Computed values

crystal	symmetry	system	method	result
TiCoAl2(11-20) surface	No. 166	6.9 Å slab	PBEsol	electron work function 3.8 eV
Sn4As3S	No. 65	-	optB88-vdW	N(E) within ~0.4 eV of E_F 0.434 states/eV per atom
Cu4BiP10	No. 160	Sn on the Bi site, site fraction 1/4	HSE06	ΔE_sub -0.9 eV
MgAgSn	F-43m	-	HSE06	N(E) within ~0.4 eV of E_F 0.300 states/eV per atom
SrMg2Rh2	No. 139	Pb on the Mg site, site fraction 1/10	r²SCAN+rVV10	N(E) within ~0.4 eV of E_F 0.386 states/eV per atom
Cu2Sb2S5	No. 12	-	r²SCAN+D3(BJ)-ATM+SOC	N(E) within ~0.2 eV of E_F 0.557 states/eV per atom
Co3AgCu3	No. 160	-	PET-OMat-S (machine-learned potential)	mean atomic volume 12 Å3/atom
Mg4YAu5	No. 123	Cd on the Mg site (next to 8 Au and 6 Mg), site fraction 1/16	LDA	N(E) within ~0.4 eV of E_F 0.385 states/eV per atom
TiNb2Ni3Cu3Al3	No. 44	-	MACE-MPA-0 (machine-learned potential)	transverse wave speed c_T in a polycrystalline solid 2.832 km/s; Debye temperature from elastic wave velocities 397.2 K
CaTi2O4	No. 63	P on the Ti site, doped with 25% phosphorus	PBEsol	N(E) within ~0.4 eV of E_F 0.282 states/eV per atom
Cd4Hg2SSe5	No. 146	-	HSE06	theoretical maximum gap around the Fermi energy 0.979 eV; theoretical HOMO-LUMO gap 0.979 eV
MoReSe4	No. 8	-	r²SCAN+D3(BJ)	unit cell dimension a 13.16 Å; lattice constant b 3.263 Å; lattice constant c 5.748 Å; mass density 8.138 g cm⁻³; avg. NN distance r_NN 2.504 Å; angle β between the conventional lattice vectors a and c 98.61 °